First-principles data

We ran r2SCAN on an As1 B1 Si2(110) slab (space group I4̄2d, #122) (thickness t = 5.4 Å) and found that its nearest-neighbor distance averaged over all atoms is 2.038 Å, its z_max − z_min of the slab's atomic positions is 4.414 Å and its shortest nearest-neighbor distance is 1.920 Å.
We ran PBEsol on a (010) film of Mg2 Si1 Zn1 (thickness ≈ 8 Å, indices referred to the ordered cell, Al substituted for the outermost Mg) and found that its nearest-neighbor distance averaged over all atoms is 2.502 Å, its separation of the outermost nuclei along the surface normal is 5.845 Å and its substituent–host NN distance in the slab is 2.402 Å.
We ran HSE06 on a (001) slab of barite (BaSO₄) (thickness t = 3.6 Å) and found that its nearest-neighbor distance averaged over all atoms is 1.687 Å, its z_max − z_min of the slab's atomic positions is 2.458 Å and its shortest nearest-neighbor distance is 1.466 Å.
We ran PBEsol on the (010) surface of Cs2Se (space group Fdd2) (14.4 Å film) and found that its nearest-neighbor distance averaged over all atoms is 3.474 Å, its z_max − z_min of the slab's atomic positions is 12.27 Å and its shortest nearest-neighbor distance is 3.465 Å.
We ran r2SCAN on the (100) surface of YbMgGe (space group Pnma) (14.4 Å film) and found that its nearest-neighbor distance averaged over all atoms is 2.833 Å, its z_max − z_min of the slab's atomic positions is 13.87 Å and its shortest nearest-neighbor distance is 2.684 Å.
When a Ba4 La1 O5(100) slab (space group I4, #79) (thickness t = 17.1 Å) is calculated with r2SCAN, the nearest-neighbor distance averaged over all atoms is 2.484 Å, the z_max − z_min of the slab's atomic positions is 16.68 Å and the shortest nearest-neighbor distance is 2.281 Å.
We ran PBEsol on the (010) surface of PbSnS2 (space group Pmmn) (8.8 Å film) and found that its nearest-neighbor distance averaged over all atoms is 2.766 Å, its z_max − z_min of the slab's atomic positions is 5.705 Å and its shortest nearest-neighbor distance is 2.708 Å.
When a Sr5 Zn2(100) slab (space group C2/c, #15) (thickness t = 9.1 Å) is calculated with r2SCAN, the nearest-neighbor distance averaged over all atoms is 3.240 Å, the z_max − z_min of the slab's atomic positions is 7.870 Å and the shortest nearest-neighbor distance is 3.207 Å.